First-principles data

| Formula | Symmetry | Case | Functional | Remark | Result |
|---|---|---|---|---|---|
| monoclinic CsInTe2 | #5 | - | DFT-r2SCAN | without LO-TO splitting | highest Γ-point phonon frequency 198 1/cm |
| orthorhombic ScSbO4 | #65 | (010) biaxial strain, ε = -3% | DFT-PBEsol | - | energy difference ΔE with respect to the unstrained lattice 41.18 meV atom⁻¹; mean in-plane stress σ_∥ (positive = tensile) -19.49 GPa |
| TaNb2Mn3 | P4/mmm | - | PET-OMat-S (machine-learned potential) | - | lowest optical phonon frequency at Γ (imaginary shown as negative) 85.29 1/cm |
| hexagonal SrNi2Al9 | #191 | - | DFT-PBEsol | - | cell volume per atom 17.4 Å³/atom |
| monoclinic PbCd3S4 | #8 | (100) biaxial strain, ε = +1% | r2SCANh | - | calculated VBM–CBM gap 1.96 eV |
| tetragonal Cs2PtF4Cl2 | #139 | - | optB88-vdW | - | calculated VBM–CBM gap 1.80 eV |
| SrCu2Ag3 | R3m | - | MACE-MPA-0 (machine-learned potential) | - | ΔE_f 0.01 eV atom⁻¹ |
| BaSn2Te3 | P-3m1 | - | DFT-r2SCAN | - | cell volume per atom 36.3 Å³/atom |
| monoclinic PtV2S4Se2 | #12 | using the PtNb2S4Se2 cell parameters | PBEsol+DMFT | - | maximum long-time d-shell magnetic moment in the paramagnetic phase 0.094 μ_B; largest instantaneous d-shell magnetic moment 1.768 μ_B; quasiparticle mass enhancement 1.118 |
| Ag2SnPbBr6 | Cm | - | DFT-PBEsol | doubtful | electron effective mass 0.57 mₑ |
| orthorhombic Zr4N3 | #65 | - | r2SCAN+D3(BJ) | - | cell volume per atom 13.7 Å³/atom |
| orthorhombic Ca4NSbTe | #63 | - | PET-OMat-S (machine-learned potential) | - | cell volume per atom 26.4 Å³/atom |
| tetragonal W5GeSi4 | #123 | - | TM | doubtful: it includes the strain energy of another functional's geometry | ΔE_f 0.05 eV atom⁻¹ |
| rhombohedral Pb2MgSn2S5 | #166 | - | DFT-HSE06 | - | calculated smallest direct gap 0.609 eV |
| hexagonal VPtNi | #187 | - | HISS | - | lowest optical phonon frequency at Γ (imaginary shown as negative) 70.86 1/cm |
| trigonal Cs3F2Br | #164 | - | DFT-r2SCAN | - | static dielectric constant ε_0 7.6 |
| orthorhombic Au2Si | #63 | - | optB88-vdW | doubtful: it includes the strain energy of another functional's geometry | ΔE_f 0.11 eV atom⁻¹ |
| rhombohedral In2Al5As4P3 | #160 | (0001) biaxial strain, ε = -0.5% | DFT-PBEsol | - | cell volume per atom 23.0 Å³/atom |
| tetragonal Ta2WNi | #123 | - | SevenNet-l3i5 (machine-learned potential) | - | Hill shear modulus 51.77 GPa; aggregate Young's modulus Y (VRH) 144.2 GPa; elastic stiffness constant C11 276.1 GPa; elastic stiffness constant C12 217.0 GPa; elastic stiffness constant C13 195.9 GPa; elastic stiffness constant C33 259.5 GPa |
| LaCoH6 | R-3m | -1.5% biaxial strain in the (0001) plane | DFT (LDA) | - | energy difference ΔE with respect to the unstrained lattice 2.066 meV atom⁻¹; mean in-plane stress σ_∥ (positive = tensile) -2.862 GPa |
| YPd2As2 | P-3m1 | - | AM05 | - | density of states within about 0.2 eV of the Fermi energy 0.589 states/eV per atom |
| Mo2AlC MAX phase | #194 | - | TM | - | density of states within about 0.2 eV of the Fermi energy 0.493 states/eV per atom |
| monoclinic ScInAl2N4 | #12 | - | DFT-PBEsol | - | electron effective mass 0.57 mₑ |
| cubic HfTiZn2 | #225 | - | DFT-r2SCAN | - | density of states within about 0.2 eV of the Fermi energy 0.325 states/eV per atom; Fermi velocity averaged over the Fermi surface 2.879 10⁵ m/s; ħω_p (directional average) 2.258 eV; bulk resistivity × MFP, directional mean 36.63 10⁻¹⁶ Ω m² |